{"compound": "alpha-Al2O3", "space_group": "R-3c", "system": "Ge_Al-Si_Al, charge -1, spin 1/2, about C3 symmetry", "method": "DD-PBE0 on HSE06 geometries", "remark": "this charge is never the stable one", "net spin on all the Al atoms [electrons]": 0.08, "net spin on all the Ge atoms [electrons]": 0.56, "net spin on all the O atoms [electrons]": 0.36, "net spin on all the Si atoms [electrons]": 0.00}
{"compound": "w-AlN", "system": "Sc_Al-Y_Al, charge -1, spin 1/2, about C1 symmetry", "method": "PBEsol on HSE06 geometries", "net spin on all the Al atoms [electrons]": 0.25, "net spin on all the N atoms [electrons]": 0.28, "net spin on all the Sc atoms [electrons]": 0.29, "net spin on all the Y atoms [electrons]": 0.18}